Computed values

| compound | system | theory | remark | result |
|---|---|---|---|---|
| gas-phase reaction Cr(C2H4)(CO)5 → Cr(C2H4)(CO)4 + CO | - | r²SCAN-D4//PBE0-D3(BJ) | this method missed its lab check | bond dissociation enthalpy at 298 K 153.4 kJ/mol |
| gas-phase dissociation WOCl4(PMe3) → WOCl3(PMe3) + Cl | - | ωB97M-V//ωB97X-D3(BJ) | not checked against measurements | bond dissociation energy at 0 K 2.06 eV |
| hexagonal lanthanum(III) oxide | V_{O}-mediated C_{O} diffusion, path: the lowest for long-range travel within one plane, charge 0 | hybrid DFT (HSE06) | a rival form or path lies close; not checked against measurements | migration volume (positive if pressure raises the barrier) -3.2 Å³; slope of the migration barrier with tensile biaxial strain in the (001) plane 7 meV/%; slope of the migration barrier with tensile strain under uniaxial stress along [100] (minimum over orientations) -8 meV/%; slope of the migration barrier with tensile strain under uniaxial stress along [100] (maximum over orientations) 19 meV/% |
| bare Mo(110) | C atom (bonded to 3 H and C; C-C 1.53 Å) of intact adsorbed ZnEt2, coverage 0.89 per nm² | r²SCAN on r²SCAN+rVV10 geometries | at best metastable, as a reacted form is lower | Bader charge of C (ground state) 0.04 e |